DFT results

a-InGaZnO4 at a low density of 4.75 g/cm³, O atom (bonded to 1 Ga and 2 Zn; 3.80 Å from the defect) at interstitial H (charge +1; as a hydroxyl; nearest metals In at 2.5 Å, In at 2.5 Å, Zn at 2.6 Å, In at 2.7 Å and In at 2.7 Å)
functional: DFT (r2SCAN)
remark: such values missed their lab check; a learned potential made the glass
¹⁷O quadrupolar coupling constant C_Q: 4.30 MHz
EFG asymmetry parameter η: 0.76